Simulation summary

1. normal spinel magnesium orthostannate (Fd-3m, No. 227): r2SCAN meta-GGA average on-site harmonic force constant for magnesium 183 N/m, average on-site harmonic force constant for tin 461 N/m, average on-site harmonic force constant for oxygen 223 N/m